First-principles data

When O₁₀Sn₃Sr₄ (Pbca, orthorhombic) is calculated with r²SCAN, the bulk modulus B is 144 GPa.

We ran r²SCAN on the (213̄1) Co₄GaGe₃ surface (R3, rhombohedral) and found that its surface energy σ is 1.50 J m⁻².

We ran r²SCAN on the (010) Ga₄PtSm surface (Cmcm, orthorhombic) (remark: on (010), next to Ga and Sm) and found that its r2SCAN energy of CH₄ fragments coadsorbed on neighboring sites is 0.17 eV.

When BiSmTe₃ (R3m, rhombohedral) is calculated with r²SCAN+rVV10, the D_calc is 6.99 g/cm^3 and the signed distance to the hull of all other phases (positive above) is 41 meV/atom.

When the (112̄1) Ru₅Ta surface (P6̄2m, hexagonal) is calculated with LDA, the surface energy σ is 3.21 J m⁻².

When Ga₂Ni₂Si (P3̄m1, trigonal) is calculated with r²SCAN, the D_calc is 7.27 g/cm^3, the signed distance to the hull of all other phases (positive above) is 22 meV/atom, the cohesive energy is 4.33 eV atom⁻¹ and the density of states at the Fermi energy is 0.24 per eV per atom.

We ran r²SCAN+rVV10 on the (101) Al₂GaN₃ surface (Cm, monoclinic) and found that its semilocal EA is 2.13 eV and its VBM depth below vacuum (semi-local functional) is 6.18 eV.

When Ga₄Sb₂SeSn (I4̄2m, tetragonal) is calculated with HSE06, the calculated direct band gap is 0.67 eV and the calculated Eg (with SOC) is 0.53 eV.